## GaSCl [No. 38]
r2SCAN+D4 results
volume: 25.9 Å³/atom

## rock salt GaTe [No. 225]
DFT-r2SCAN results
theoretical E_gap: 0.00 eV
measured: GaTe (layered, C2/m): band gap = 1.8 eV (0 K)

## Mg6BeTe7 [No. 146]
HSEsol results
theoretical smallest valence-to-conduction band gap at the same k-point: 3.255 eV

## C14H8Se2 [P21/c], +2% biaxial strain in the (100) plane, other dimensions held
r2SCAN+rVV10 results
remark: doubtful
orientationally averaged effective hole mass (harmonic average): 3.158 m_e